Simulation summary

formula  symmetry  system  method  remark  result
In1 Li1 Pd1 Zr1  No. 129  -  vdW-DF  -  average DOS within approximately ±0.2 eV of the Fermi level 0.394 states/eV per atom
CoPd4Zn  P4/mmm  at 6 GPa  r²SCAN  doubtful: the cell isn't fully relaxed  average DOS within approximately ±0.2 eV of the Fermi level 0.646 states/eV per atom; DOS spin polarization near EF -56.02 %; largest atomic spin magnetic moment 2.301 μ_B; element-resolved orbital moment for the most magnetic element 0.092 μ_B
Nb1 Rh2 Zr2  No. 71  same cell size and shape as Zr₂NbCo₂  PBEsol  -  average DOS within approximately ±0.2 eV of the Fermi level 0.807 states/eV per atom; G_Hill 52.56 GPa; Young's modulus (Voigt–Reuss–Hill average) 148.2 GPa; ν (Hill average) 0.410; aggregate compressional wave velocity VP 5.948 km/s; shear sound speed (polycrystalline) 2.325 km/s
Ag1 In2 Mn1 Te4  No. 121  -  PBEsol  -  average DOS within approximately ±0.2 eV of the Fermi level 0.356 states/eV per atom; DOS spin polarization near EF -75.89 %; G_Hill 10.07 GPa; Young's modulus (Voigt–Reuss–Hill average) 27.77 GPa; C11 49.53 GPa; C12 32.42 GPa
Bi1 Ir1 Te1  No. 31  -  LDA  -  average DOS within approximately ±0.2 eV of the Fermi level 0.195 states/eV per atom
ordered Sr₀.₂₅Ca₀.₇₅Cu  No. 156  [1-100] axis strained uniaxially by +1%  HSE06  -  average DOS within approximately ±0.2 eV of the Fermi level 0.435 states/eV per atom
Ge2 Nb1 Si4 Ta2  No. 42  -  vdW-DF3-opt1  -  average DOS within approximately ±0.2 eV of the Fermi level 0.302 states/eV per atom
VCrMnGe  F-43m  -3.6% uniaxial strain along [110], other dimensions held  PBEsol  doubtful  average DOS within approximately ±0.2 eV of the Fermi level 0.850 states/eV per atom; average vF 2.044 10⁵ m/s; DOS spin polarization near EF -55.56 %; largest atomic spin magnetic moment 1.256 μ_B; E_MCA (positive: easy axis, negative: easy plane) -0.003 meV per atom; magnetocrystalline anisotropy energy density (positive for an easy axis) -0.048 MJ/m³